{"compound": "α-PbO2 phase of TiO2 with 1 V substituting for Ti and 1 N for O per 8-formula-unit cell", "system": "stress-free, lowest-energy arrangement identified", "method": "HSE06 on r2SCAN+rVV10 geometries", "remark": "the same calculation in r2SCAN+rVV10 missed its lab check; these methods wrongly put other TiO2 phases below rutile; the α-PbO2-type cell's phonons weren't tested", "energy with the rutile phase taken as zero [meV per formula unit]": 9.7}
{"compound": "the gas-phase abstraction NbCl5 + H → NbCl4 + HCl", "method": "PW6B95-D3(BJ)//ωB97X-D3(BJ)", "remark": "the same calculation in ωB97M-V missed its lab check on activation energies", "ΔH‡(298 K) relative to separated reactants on the doublet surface [kJ/mol]": 3.6}
{"compound": "isolated neutral Fe–Ba atom pair", "system": "lowest state identified, atoms colliding head-on, vs. initial relative kinetic energy", "method": "scalar-relativistic LDA", "remark": "not checked against measurements", "minimum internuclear distance at a collision energy of 1000 eV [angstrom]": 0.622, "minimum internuclear distance at a collision energy of 3000 eV [angstrom]": 0.4481}
{"compound": "gaseous SnH2(NHMe2)", "system": "name: (dimethylamine)dihydridotin", "method": "binary-encounter-Bethe (BEB) theory on Hartree-Fock orbitals with an ωB97M-V threshold", "remark": "not checked against measurements", "peak electron-impact total ionization cross section (TICS) [Å²]": 13.3, "incident electron energy at maximum ionization cross section [eV]": 62}